{"formula": "BaIn2Sb4", "sg": "Pnma", "xc": "HSE06", "theoretical band gap [eV]": 0.55, "measured": "band gap = 0.1 eV (approximate)"}
{"formula": "Mg4HgS5", "sg": "R3m", "xc": "r²SCAN", "density [g/cm³]": 3.26, "energy above competing phases [meV/atom]": 38, "cohesive energy [eV/atom]": 3.56}
{"formula": "Gd2NaSe3", "sg": "No. 71", "xc": "r²SCAN", "volume [Å³ per atom]": 25.1}
{"formula": "AlZn2CuSe4", "sg": "No. 121", "xc": "r²SCAN", "density [g/cm³]": 5.04, "energy above competing phases [meV/atom]": -1, "cohesive energy [eV/atom]": 3.37}